Compound  Symmetry  Functional  Result
Ga2HfMgO6  R3  r²SCAN  elastic stiffness C11 337 GPa; elastic stiffness C12 163 GPa; elastic stiffness C13 109 GPa; elastic stiffness C33 279 GPa; elastic stiffness C44 75.6 GPa; elastic stiffness C14 19.2 GPa
ScMnNi4  F-43m  r²SCAN  elastic stiffness C11 247 GPa; elastic stiffness C12 122 GPa; elastic stiffness C44 87.6 GPa
Ba2H6Mg  P-3m1  r²SCAN  elastic stiffness C11 88.3 GPa; elastic stiffness C12 14.7 GPa; elastic stiffness C13 19.4 GPa; elastic stiffness C33 77.2 GPa; elastic stiffness C44 32.6 GPa; elastic stiffness C14 -8.2 GPa
CuC4N10H10Cl2  P-1  r2SCAN+rVV10  elastic stiffness C11 35.7 GPa; elastic stiffness C12 13.1 GPa; elastic stiffness C13 13.2 GPa; elastic stiffness C22 36.7 GPa; elastic stiffness C23 13.0 GPa; elastic stiffness C33 43.8 GPa
NP3S4Sc8  R-3m  r²SCAN  elastic stiffness C11 213 GPa; elastic stiffness C12 55.1 GPa; elastic stiffness C13 64.8 GPa; elastic stiffness C33 191 GPa; elastic stiffness C44 87.7 GPa; elastic stiffness C14 -17.2 GPa
C20H6F10N2  P-1  r2SCAN+rVV10  elastic stiffness C24 4.0 GPa; elastic stiffness C25 5.2 GPa; elastic stiffness C26 4.5 GPa; elastic stiffness C34 2.2 GPa; elastic stiffness C35 0.1 GPa; elastic stiffness C36 4.7 GPa
Li2BaMg2Si2  R-3m  r²SCAN  elastic stiffness C11 98.0 GPa; elastic stiffness C12 18.0 GPa; elastic stiffness C13 11.5 GPa; elastic stiffness C33 99.7 GPa; elastic stiffness C44 26.6 GPa; elastic stiffness C14 4.1 GPa
C8H9NO3  P-1  r2SCAN+rVV10  elastic stiffness C11 42.7 GPa; elastic stiffness C12 9.4 GPa; elastic stiffness C13 17.1 GPa; elastic stiffness C22 20.6 GPa; elastic stiffness C23 8.4 GPa; elastic stiffness C33 21.1 GPa
LaSb2Ti  P4/nmm  r2SCAN+rVV10  elastic stiffness C11 118 GPa; elastic stiffness C12 64.7 GPa; elastic stiffness C13 43.1 GPa; elastic stiffness C33 122 GPa; elastic stiffness C44 46.9 GPa; elastic stiffness C66 64.7 GPa
O5TeZn2  C2/c  r²SCAN  elastic stiffness C44 30.4 GPa; elastic stiffness C55 71.5 GPa; elastic stiffness C66 52.1 GPa; elastic stiffness C15 23.2 GPa; elastic stiffness C25 22.7 GPa; elastic stiffness C35 -18.0 GPa
CuZnCr4Se8  F-43m  r²SCAN  elastic stiffness C11 115 GPa; elastic stiffness C12 60.4 GPa; elastic stiffness C44 30.3 GPa
AgAu5Nb4  P4/mmm  r²SCAN  elastic stiffness C11 247 GPa; elastic stiffness C12 126 GPa; elastic stiffness C13 141 GPa; elastic stiffness C33 245 GPa; elastic stiffness C44 85.7 GPa; elastic stiffness C66 36.6 GPa
Ca2Mn2Si4O11(OH)4·2H2O  C2  r2SCAN+U  elastic stiffness C44 40.9 GPa; elastic stiffness C55 55.5 GPa; elastic stiffness C66 39.8 GPa; elastic stiffness C15 -24.4 GPa; elastic stiffness C25 -10.7 GPa; elastic stiffness C35 -14.2 GPa
Ti3Cu4Ge2  P-62m  r²SCAN  elastic stiffness C11 246 GPa; elastic stiffness C12 91.4 GPa; elastic stiffness C13 120 GPa; elastic stiffness C33 219 GPa; elastic stiffness C44 99.2 GPa
Mo3Ta  Immm  r²SCAN  elastic stiffness C11 470 GPa; elastic stiffness C12 151 GPa; elastic stiffness C13 149 GPa; elastic stiffness C22 405 GPa; elastic stiffness C23 217 GPa; elastic stiffness C33 404 GPa
O12Y4Zr3  P1  r²SCAN  elastic stiffness C24 12.3 GPa; elastic stiffness C25 -11.1 GPa; elastic stiffness C26 4.2 GPa; elastic stiffness C34 -1.3 GPa; elastic stiffness C35 12.2 GPa; elastic stiffness C36 -10.0 GPa
Fe2O4Y  P-1  r2SCAN+U  elastic stiffness C24 0.2 GPa; elastic stiffness C25 0.9 GPa; elastic stiffness C26 -0.3 GPa; elastic stiffness C34 1.5 GPa; elastic stiffness C35 0.5 GPa; elastic stiffness C36 -2.0 GPa
Sc4InSiC2  P-6m2  r²SCAN  elastic stiffness C11 198 GPa; elastic stiffness C12 62.2 GPa; elastic stiffness C13 37.9 GPa; elastic stiffness C33 217 GPa; elastic stiffness C44 53.4 GPa
AgF6Sr  P-1  r²SCAN  elastic stiffness C11 99.1 GPa; elastic stiffness C12 29.5 GPa; elastic stiffness C13 41.8 GPa; elastic stiffness C22 66.1 GPa; elastic stiffness C23 43.7 GPa; elastic stiffness C33 71.4 GPa
C6H6N4S4  C2/c  r2SCAN+rVV10  elastic stiffness C46 -0.1 GPa
Bi2NiZrO6  P21/c  r2SCAN+U  elastic stiffness C44 80.3 GPa; elastic stiffness C55 72.8 GPa; elastic stiffness C66 55.0 GPa; elastic stiffness C15 3.3 GPa; elastic stiffness C25 3.8 GPa; elastic stiffness C35 -1.9 GPa
S5SiY5  C2/m  r²SCAN  elastic stiffness C44 35.6 GPa; elastic stiffness C55 58.2 GPa; elastic stiffness C66 37.7 GPa; elastic stiffness C15 -14.3 GPa; elastic stiffness C25 1.3 GPa; elastic stiffness C35 17.1 GPa
CsMo2O8Sc  P-3m1  r²SCAN  elastic stiffness C11 85.8 GPa; elastic stiffness C12 37.7 GPa; elastic stiffness C13 12.8 GPa; elastic stiffness C33 26.0 GPa; elastic stiffness C44 16.7 GPa; elastic stiffness C14 1.8 GPa
AsSTb  Pnma  r²SCAN  elastic stiffness C11 173 GPa; elastic stiffness C12 39.5 GPa; elastic stiffness C13 41.8 GPa; elastic stiffness C22 186 GPa; elastic stiffness C23 59.8 GPa; elastic stiffness C33 168 GPa
AgTeSe2  Pmn21  r2SCAN+rVV10  elastic stiffness C44 24.9 GPa; elastic stiffness C55 13.8 GPa; elastic stiffness C66 4.7 GPa
Ca2SiZn  P2_1/m  r²SCAN  elastic stiffness C44 44.6 GPa; elastic stiffness C55 28.4 GPa; elastic stiffness C66 44.8 GPa; elastic stiffness C15 -1.1 GPa; elastic stiffness C25 -1.8 GPa; elastic stiffness C35 8.6 GPa
HoNbO4  C2/c  r²SCAN  elastic stiffness C11 246 GPa; elastic stiffness C12 81.5 GPa; elastic stiffness C13 164 GPa; elastic stiffness C22 244 GPa; elastic stiffness C23 92.5 GPa; elastic stiffness C33 286 GPa
GeO6PdRu  P4_2nm  r²SCAN  elastic stiffness C11 288 GPa; elastic stiffness C12 224 GPa; elastic stiffness C13 169 GPa; elastic stiffness C33 539 GPa; elastic stiffness C44 121 GPa; elastic stiffness C66 222 GPa
A-site-ordered perovskite Cu3Fe4GdO12  -  r2SCAN+U  elastic stiffness C11 345 GPa; elastic stiffness C12 143 GPa; elastic stiffness C44 103 GPa
Er2Mn12P7  P-6  r²SCAN  elastic stiffness C11 195 GPa; elastic stiffness C12 34.3 GPa; elastic stiffness C13 43.2 GPa; elastic stiffness C33 166 GPa; elastic stiffness C44 85.5 GPa
BaCrF7  P2_1/c  r2SCAN+U  elastic stiffness C46 -0.5 GPa
La6O12Sn  P-1  r²SCAN  elastic stiffness C24 -7.2 GPa; elastic stiffness C25 -1.9 GPa; elastic stiffness C26 1.1 GPa; elastic stiffness C34 -0.1 GPa; elastic stiffness C35 1.3 GPa; elastic stiffness C36 -1.5 GPa